formula & symmetry & system & functional & result \\
\hline
Pb$_4$SSe$_3$ & P4/mmm & - & GGA-PBEsol & volume per atom 27.5 Å³/atom \\
K$_4$PtNi & R$\bar{3}$m & uniaxial strain ε = +2% along [1$\bar{1}$00] & LDA (VWN) & magnetic moment per atom 0.01 Bohr magnetons per atom \\